Compound, Symmetry, System, Theory, Result
V6WSn, Pm-3, -, PBEsol, lowest optical phonon frequency at Γ (imaginary shown as negative) 100.1 cm⁻¹; electron-phonon coupling parameter 0.372; mean free path l_e of conduction electrons at room temperature 2.821 nm
Ga3Al2P2Sb3, R3m, +0.5% biaxial strain in the (0001) plane, r2SCAN, lowest optical phonon frequency at Γ (imaginary shown as negative) 38.23 cm⁻¹
Mg3HgTe4, Pm, on the lattice of Cd3HgTe4, PBEsol, lowest optical phonon frequency at Γ (imaginary shown as negative) 25.04 cm⁻¹
ordered AlP0.75As0.25, "R-3m, no. 166", -, r2SCAN, lowest optical phonon frequency at Γ (imaginary shown as negative) 86.18 cm⁻¹
KCuAl2Se4, "I-4, no. 82", -, r2SCAN, lowest optical phonon frequency at Γ (imaginary shown as negative) 42.75 cm⁻¹
stannite-type Cu2CdGeTe4, -, at 2 GPa, r2SCAN, lowest optical phonon frequency at Γ (imaginary shown as negative) 40.14 cm⁻¹
IrAgIn2, Pmmm, -, PBEsol, lowest optical phonon frequency at Γ (imaginary shown as negative) 63.25 cm⁻¹
LuHfNbO6, "P-31c, no. 163", -, SevenNet-0 (machine-learned potential), lowest optical phonon frequency at Γ (imaginary shown as negative) 51.00 cm⁻¹
Sr2CdBr6, "P-31m, no. 162", at 1.5 GPa, rev-vdW-DF2, lowest optical phonon frequency at Γ (imaginary shown as negative) -29.93 cm⁻¹
LaAuSi, "Pmmm, no. 47", -, PET-MAD-S 1.6 (machine-learned potential), lowest optical phonon frequency at Γ (imaginary shown as negative) 58.43 cm⁻¹
AgNi4Sn, "F-43m, no. 216", at the lattice parameters of AgCu4Sn, MACE-MPA-0 (machine-learned potential), lowest optical phonon frequency at Γ (imaginary shown as negative) 43.96 cm⁻¹
Ta2W2Cu, "C2/m, no. 12", -, PET-MAD-S 1.6 (machine-learned potential), lowest optical phonon frequency at Γ (imaginary shown as negative) 76.51 cm⁻¹